Simulation summary

BaIr2As2 (space group I4/mmm) by r²SCAN+rVV10 => signed spin polarisation of the current (majority +, minority −) 0.0 %, Fermi velocity (RMS average) 5.18 10⁵ m/s, lowest Drude plasma frequency in any crystal direction 4.13 eV, ρλ figure of merit 15.5 10⁻¹⁶ Ω m², resistivity times electron mean free path along the axis where the product is smallest 14.6 10⁻¹⁶ Ω m², resistivity scaling figure of merit ρ_0 × λ (worst axis) 15.9 10⁻¹⁶ Ω m²
monoclinic MgGe₂O₄ (space group P2/m, no. 10) by r²SCAN => highest Γ-point phonon frequency without LO–TO splitting 873 1/cm, Raman scattering efficiency of the strongest peak in the 120–400 cm⁻¹ range 207.8 10⁻⁹ per cm and steradian, total Raman scattering efficiency in the 120–400 cm⁻¹ range (excluding LO modes) 480.4 10⁻⁹ per cm and steradian, Raman area ratio A_peak/A_total (strongest peak within 120–400 cm⁻¹ over full spectrum) 24 %
rhombohedral Lu₂SiCl₂ (space group R3̄m, no. 166) by r²SCAN+rVV10 => average volume per atom 24 A^3/atom
cubic La₁₂Sn₄C₃ (space group Im3̄m, no. 229) by r²SCAN => net magnetization 0.1 μB per atom